{"compound": "low-density a-InGaZnO4 (ρ = 5.53 g/cm³)", "system": "O atom (bonded to 1 In and 3 Zn; 3.86 Å from the defect) at an O vacancy holding one H (charge +1; as H on metal; the missing O was bonded to 1 Ga and 3 Zn; nearest metals Ga at 1.9 Å, Zn at 2.1 Å, Zn at 2.7 Å, Zn at 3.3 Å and Zn at 3.4 Å)", "method": "r2SCAN", "remark": "such values missed their lab check; a learned potential made the glass; the sign means little, as η is near 1", "electric quadrupole coupling constant C_Q of the O-17 nucleus [MHz]": -3.19, "electric field gradient asymmetry parameter": 0.97}